Simulation summary

We ran MACE-MPA-0 (machine-learned potential) on CeCoSi (P4/nmm, no. 129) and found that its ΔEf is -0.67 eV per atom.